Calculated properties

RbAlBr5Cl (space group P1, #1) | HSE06 (remark: doubtful: it includes the strain energy of another functional's geometry) | mixing energy relative to RbAlBr6 and RbAlCl6 in the P1 structure -21.20 meV per atom
Sc2CS (space group R3m) | HSE06 | calculated lowest direct band-gap energy E_dir 1.386 eV
LaYCo2Ge2Si4 (space group Amm2, #38) | r2SCAN | density ρ 5.995 g/cm^3 | ⟨d_NN⟩ 2.416 Å | length of lattice vector a 5.866 Å | unit-cell parameter b 5.865 Å | lattice parameter c 9.713 Å | average nearest-neighbor distance at the 5-coordinate Co site 2.266 Å
Ti2ZrMo2 (space group R-3m) | r2SCAN | bulk resistivity at room temperature 62.8 uOhm cm
Li4AgI5 (space group R3m, #160) | PBEsol | cell volume per atom 32.2 A^3/atom
K3ScNb2O8 (space group P-3m1, #164) | PBEsol | ΔH_f -2.63 eV atom⁻¹
FePTe (space group P2_1/c, #14), lattice parameters set to FeAsTe values | r2SCAN (remark: without LO-TO splitting) | ω_max(Γ) 384 cm^-1
ordered NbW0.5Mo0.5C2 (space group Cm, #8) | r2SCAN+SOC | electronic DOS in a window of about ±0.2 eV centered on the Fermi energy 0.497 states/eV per atom
Hf4CuZn (space group P4/mmm, #123) | PBEsol | stiffness matrix element C33 154.5 GPa | stiffness matrix element C44 77.08 GPa | Poisson's ratio (Voigt–Reuss–Hill average) 0.310 | aggregate compressional wave velocity V_P 3.938 km s⁻¹ | polycrystalline shear wave velocity 2.065 km s⁻¹ | θ_D from the mean sound velocity 259.7 K
weberite strontium pyroantimonate | r2SCAN | lowest Γ-point phonon frequency excluding acoustic modes (imaginary reported as negative) 60.38 cm^-1
ordered Sc0.5Ga0.5N (space group R-3m, #166), +2% [0001] uniaxial strain | r2SCAN | lattice thermal conductivity at 300 K, averaged over x, y and z 9.565 W/(m·K) | lattice contribution to the thermal conductivity normal to the c axis at 300 K 10.30 W/(m·K) | phonon thermal conductivity along the c-axis at 300 K 8.099 W/(m·K) | κ_l,avg (300 K, no isotope scattering) 9.606 W/(m·K)
PbCO2Cl (space group C2/m, #12), biaxial ε_∥ = -1%, (010) plane | MN15 | calculated bandgap 6.16 eV
Ga2AlAsTe3 (space group Cm, #8) | r2SCAN (remark: doubtful) | hole effective mass (harmonic mean over directions) 0.347 mₑ
Pb3ZnSe4 (space group I-42m, #121), lattice parameters set to Hg3ZnSe4 values | WC | calculated bandgap 0.00 eV
LaMnSi2 (space group Cmcm) | HSE06 | calculated bandgap 0.00 eV
Lu2CuO4 (space group Cmce), on the lattice of La2CuO4 | PBEsol (remark: without LO-TO splitting) | ω_max(Γ) 547 cm^-1